Calculated properties

NbMo3CN3 in No. 156; rev-vdW-DF2; density of states within about 0.4 eV of the Fermi energy: 0.371 states/eV per atom
MoW2VS8 in No. 25; GFN1-xTB (tight binding) (remark: doubtful: it relaxed to a cell whose proportions differ from the given one's by over 8%); density of states within about 0.4 eV of the Fermi energy: 0.383 states/eV per atom; VRH shear modulus G: 26.08 GPa; modulus of elasticity (Hill average): 67.16 GPa; maximum zone-centre vibrational frequency of the computational cell: 434.7 1/cm; ΔH_mix relative to W3VS8 (Pmm2) and Mo3VS8 (Pmm2): -6.388 meV per atom; Voigt-Reuss-Hill Poisson ratio ν_VRH: 0.287
MoGeSi in I4mm, neutral Ge-on-Mo antisite, 27-atom cell; LDA; density of states within about 0.4 eV of the Fermi energy: 0.284 states/eV per atom
HfZrSe3Te in No. 6; PBE+D3(BJ); density of states within about 0.4 eV of the Fermi energy: 0.187 states/eV per atom
GeSi9C4 in No. 8, neutral missing carbon atom (VC) (site 4 of 4), 42-atom supercell; GFN1-xTB (tight binding); density of states within about 0.4 eV of the Fermi energy: 0.180 states/eV per atom
W3MoGeSi7 in No. 8; PBEsol; density of states within about 0.4 eV of the Fermi energy: 0.140 states/eV per atom
Ge2SSe3, neutral Se vacancy (site 1 of 3) in a sheet, 36-atom cell; PBE+D3(BJ); density of states within about 0.4 eV of the Fermi energy: 0.221 states/eV per atom
Hf2TiN2 in No. 10; PBEsol; density of states within about 0.4 eV of the Fermi energy: 0.448 states/eV per atom